Simulation summary

Arsenic substituting for selenium in SeZn was studied in r2SCAN, where its As–Zn nearest-neighbour bond length for charge 0 equals 2.38 Å and its displacement of As from the lattice site in charge state 0 equals 0.05 Å.
Within DD-RSH-CAM, arsenic substituting for zinc in TeZn is found to have an As–Zn nearest-neighbour bond length for charge -3 of 2.40 Å and a displacement of As from the lattice site in charge state -3 of 1.62 Å.